Compound, Symmetry, System, Functional, Remark, Result
NaMg4V3O12, I-42d, -, DFT-r2SCAN, signs depend on the cell's orientation, piezoelectric strain coefficient (d14) -1.7 pC/N; piezoelectric strain coefficient (d36) -1.8 pC/N
Ba4SiP4, P-43n, absolute temperature 300 K, r²SCAN+rVV10, -, frequency below which heat is carried (50%) 29 cm-1; frequency below which heat is carried (90%) 47 cm-1